{"formula": "MoCoSi(110) slab", "sg": "F-43m", "case": "3.9 Å film", "xc": "DFT (r2SCAN)", "density of electronic states g(E) within roughly 0.2 eV on either side of the Fermi level [states/eV per atom]": 0.508, "spin polarization around the Fermi energy [%]": -9.21, "highest spin magnetic moment among all atomic sites [μ_B]": 0.546}